First-principles data

| crystal | system | method | remark | result |
|---|---|---|---|---|
| Sb on Ta's site in amorphous TaC | mean over sites | PBEsol on r2SCAN geometries | not checked against measurements; a learned potential made the glass | ΔE_sub, reference: bulk Sb, bulk Ta 4.15 eV |
| Na on Mo's site in amorphous MoN | mean over sites | DFT (r2SCAN) | not checked against measurements; a learned potential made the glass | ΔE_sub, reference: bulk Na, bulk Mo 1.01 eV |
| Pd-site Si in amorphous Pd₈₀Si₂₀ | mean value over the sites sampled | PBEsol on r2SCAN geometries | not checked against measurements; a learned potential made the glass | ΔE_sub, reference: bulk Si, bulk Pd -0.41 eV |
| Zr in place of one Ta atom 3.3 Å below the N-terminated ε-TaN(10-11) surface | - | rev-vdW-DF2 | this method missed its lab check on pure metals | reaction energy ΔE for host + Zr(s) → Zr-substituted host + Ta(s) -0.60 eV |
| Pd_Ti in TiSi(210) (Si/Ti-terminated, site depth 0.8 Å) | in the b < c < a setting | RPBE on rescaled rev-vdW-DF2 geometries | the same calculation in rev-vdW-DF2 missed its lab check on pure metals | reaction energy ΔE for host + Pd(s) → Pd-substituted host + Ti(s) 0.77 eV; energy of segregation from the corresponding site 5.1 Å deep to this site (negative if favorable) -0.88 eV |
| K on W's site in amorphous Ta40W35Si25 | mean over sites | RPBE on r2SCAN geometries | not checked against measurements; a learned potential made the glass; only 2 sites gave a value | ΔE_sub, reference: bulk K, bulk W 5.81 eV |
| Nb substituting for one Si atom at a depth of 2.8 Å in Si/Ti-terminated C54-TiSi₂(131) | c > b > a cell setting | rev-vdW-DF2 | this method missed its lab check on pure metals | reaction energy ΔE for host + Nb(s) → Nb-substituted host + Si(s) 1.13 eV; energy of segregation from the corresponding site 4.6 Å deep to this site (negative if favorable) -0.32 eV |
| Li on W's site in amorphous W36Si14N50 | mean over sites | RPBE on r2SCAN geometries | not checked against measurements; a learned potential made the glass; the glass settled further at some sites | ΔE_sub, reference: bulk Li, bulk W -1.21 eV |
| W-site Ga in amorphous W₃₉Si₂₃N₃₈ | mean value over the sites sampled | DFT (r2SCAN) | not checked against measurements; a learned potential made the glass | ΔE_sub, reference: bulk Ga, bulk W 0.41 eV |
| Nb_Ni in NiAl(110) (Al/Ni-terminated, site depth 2.1 Å) | - | BEEF-vdW on rescaled rev-vdW-DF2 geometries | the same calculation in rev-vdW-DF2 missed its lab check on pure metals | ΔE for host + Nb(s) → host with Nb replacing one Ni + Ni(s, ferromagnetic) 2.19 eV; energy of segregation from the corresponding site 4.2 Å deep to this site (negative if favorable) 0.00 eV |
| Si/Ti-terminated (0001) face of Ti₅Si₃ with one gallium atom substituted at a top-layer silicon site | - | BEEF-vdW on rescaled rev-vdW-DF2 geometries | the same calculation in rev-vdW-DF2 missed its lab check on pure metals | substitutional incorporation energy (Ga source: gaseous GaH₃ minus 3/2 H₂, Si sink: crystalline Si) -0.68 eV; energy of segregation from the corresponding site 5.1 Å deep to this site (negative if favorable) -0.26 eV |
| Sc in place of one Rh atom 4.3 Å below the Al/Rh-terminated RhAl(110) surface | - | rev-vdW-DF2 | this method missed its lab check on pure metals | reaction energy ΔE for host + Sc(s) → Sc-substituted host + Rh(s) 2.27 eV |
| TiN(100) with Co in place of one N atom 2.1 Å below the surface | - | rev-vdW-DF2 | this method missed its lab check on pure metals; a lower state may have been missed; a lower magnetic state may have been missed | substitution energy (Co taken from ferromagnetic solid Co, N returned to gaseous NH3 minus 3/2 H2) 4.87 eV |
| Sc_Ta in TaSi₂(10-12) (Si-terminated, site depth 4.2 Å) | - | BEEF-vdW on rescaled rev-vdW-DF2 geometries | the same calculation in rev-vdW-DF2 missed its lab check on pure metals | reaction energy ΔE for host + Sc(s) → Sc-substituted host + Ta(s) 0.48 eV |
| RuAl(110) slab with one Mo atom substituted at the Al site 2.1 Å below its Al/Ru-terminated surface | - | rev-vdW-DF2 | this method missed its lab check on pure metals | reaction energy ΔE for host + Mo(s) → Mo-substituted host + Al(s) 0.55 eV; energy of segregation from the corresponding site 4.2 Å deep to this site (negative if favorable) -0.03 eV |
| Ni-site Pt in amorphous Ni₆₀Nb₄₀ | mean value over the sites sampled | DFT (r2SCAN) | not checked against measurements; a learned potential made the glass; only 2 sites gave a value | ΔE_sub, reference: bulk Pt, bulk Ni -0.62 eV |